Simulation summary

We ran r2SCAN meta-GGA on a Ca3Ta electrode on SiO2 (remark: a learned potential made the glass) and found that its eWF is 2.964 eV and its vacuum work function of the electrode cleaved from the insulator is 2.671 eV.
We ran r2SCAN meta-GGA on an Al3W electrode on ZrO2 (remark: a learned potential made the glass; this method failed a lab check: effective work function on HfO₂) and found that its eWF is 3.671 eV.
We ran r2SCAN meta-GGA on a WZr electrode on HfO2 (remark: a learned potential made the glass; this method failed a lab check: effective work function on HfO₂) and found that its eWF is 3.517 eV.
We ran r2SCAN meta-GGA on a crystalline MoTi electrode on Al2O3 (remark: a learned potential made the glass; this method failed its lab check) and found that its eWF is 4.110 eV.
We ran r2SCAN meta-GGA on a Fe3Sc electrode on ZrO2 (remark: a learned potential made the glass; this method failed a lab check: effective work function on HfO₂) and found that its eWF is 3.653 eV.
We ran r2SCAN meta-GGA on largely disordered LuTi on amorphous HfO2 with 2 O/nm² between them (remark: a learned potential made the glass; this method failed its lab check) and found that its eWF is 3.346 eV.
We ran r2SCAN meta-GGA on a largely disordered Cr3Ca electrode on HfO2 (remark: a learned potential made the glass; this method failed its lab check) and found that its eWF is 3.432 eV.
When a crystalline V3NbC4 electrode on HfO2 is calculated with r2SCAN meta-GGA (remark: a learned potential made the glass; this method failed its lab check), the eWF is 4.631 eV.
We ran r2SCAN meta-GGA on a Pt3Ga electrode on SiO2 (remark: a learned potential made the glass) and found that its eWF is 4.861 eV, its vacuum work function of the electrode cleaved from the insulator is 5.058 eV and its unrelaxed work of separation is 0.232 J m⁻².
When a largely disordered Ba3Ru electrode on Al2O3, interfacial oxygen 4.5 nm⁻² is calculated with r2SCAN meta-GGA (remark: a learned potential made the glass; this method failed its lab check), the eWF is 2.968 eV.
When a RuZr electrode on Al2O3 is calculated with r2SCAN meta-GGA (remark: a learned potential made the glass; this method failed a lab check: effective work function on HfO₂), the eWF is 3.667 eV.
When crystalline Tc3Re on amorphous HfSiO4 with 7 O/nm² between them is calculated with r2SCAN meta-GGA (remark: a learned potential made the glass; this method failed its lab check), the eWF is 5.416 eV.